DFT results

rutile-type TiO2 with 1 Zn on the Ti sublattice and 2 F on the O sublattice per 16-formula-unit cell, lowest-energy configuration found, relaxed at zero stress, space group Cm, ideal rutile axes a ≤ b, single domain, clamped, 0 K by GGA-PBEsol (remark: the same calculation in r2SCAN+rVV10 missed its lab check; functionals disagree on whether it's polar; the cell is polar, so this may be a frozen ferroelectric's response; undoped rutile TiO2 comes out much too soft) → lowest principal static dielectric constant 270, middle eigenvalue of ε_static 282, static relative permittivity ε_r (maximum principal value) 491
Hf-alloyed BaZrO3 perovskite with 2 Hf on the Zr sublattice per 8 formula units, one quasi-random cell, stress-free, space group Cmcm, pseudocubic axes a ≤ b ≤ c, single domain at 0 K and fixed strain by r2SCAN+rVV10 with PBEsol's Born charges and ε∞ (remark: this method missed its lab check; its symmetry isn't settled) → lowest principal static dielectric constant 45.2, middle eigenvalue of ε_static 45.6, static relative permittivity ε_r (maximum principal value) 45.6
perovskite superlattice with BaTiO3 and BaSnO3 layered parallel to the (110) plane, 3 and 1 cation planes in turn, stress-free, space group Pmm2, pseudocubic axes a ≤ b, single domain at 0 K and fixed strain by DFT-LDA (remark: the same calculation in r2SCAN+rVV10 missed its lab check; the cell is polar, so this may be a frozen ferroelectric's response) → lowest principal static dielectric constant 27.4, middle eigenvalue of ε_static 61.3, static relative permittivity ε_r (maximum principal value) 112
a (111) superlattice of perovskite CaTiO3 and CaHfO3, 3 and 1 cation planes in turn, stress-free, space group P21/c, pseudocubic axes a ≤ b ≤ c, single domain at 0 K and fixed strain by GGA-PBEsol (remark: the same calculation in r2SCAN+rVV10 missed its lab check; r2SCAN+rVV10 overestimates undoped CaTiO3's permittivity) → lowest principal static dielectric constant 106, middle eigenvalue of ε_static 145, static relative permittivity ε_r (maximum principal value) 162